Computed values

V4O3F9 in P1 by r2SCAN+U shifted to the HSE06 gap -> calculated absorption edge offset above Eg 0.16 eV, lowest photon energy with direct absorption coefficient α_dir ≥ 10 μm⁻¹ 2.92 eV, absorption coefficient at 589 nm from direct transitions 0.00 per μm, ideal solar cell efficiency η (thickness L = 0.5 μm, direct absorption) 7.2 %
Cs2TlCoF6 in Immm by r2SCAN+U -> Co-site Vzz 23.1 ×10²¹ V/m², η of the EFG at Co 0.09, absolute value of the nuclear quadrupole coupling constant of cobalt 234 MHz, highest zero-field quadrupole resonance frequency of the Co nuclei 50.2 MHz
Nb2Pd9Cu in P4/mmm by r²SCAN -> atomic volume 15 Å³ per atom
Ba3YAs3 in P21/c by r2SCAN+rVV10 -> density of states effective mass for electrons 2.3 m₀, effective DOS Nc (T = 300 K) 8.6e+19 per cm³, E_CB2 − E_CB1 0.00 eV, effective mass of a hole (m*h) 2.9 m₀, hole density-of-states effective mass 4.4 m₀, effective density of states for holes at T = 300 K 2.3e+20 per cm³
Hf4Ni2SbP in Pm by r²SCAN -> atomic volume 18 Å³ per atom
Ra2ThS6 in P42/nmc by r2SCAN+rVV10 -> Ra-site Vzz 13.2 ×10²¹ V/m², η of the EFG at Ra 0.60, Th-site Vzz 4.94 ×10²¹ V/m², η of the EFG at Th 0.00, absolute value of the nuclear quadrupole coupling constant of thorium 371 MHz, highest zero-field quadrupole resonance frequency of the Th nuclei 111 MHz
K3Ce3CrS8 in R-3m by r2SCAN+rVV10 -> local magnetic moment on Ce 0.72 μB, local magnetic moment on Cr 2.87 μB
Sr3WO6 in C2/m by r²SCAN -> bulk modulus divided by modulus of rigidity 3.03, longitudinal sound velocity 5.22 km s⁻¹, S-wave velocity VS 2.50 km s⁻¹, average sound velocity 2.81 km s⁻¹, Debye temperature 340 K, theoretical minimum κL 0.94 W/(m K)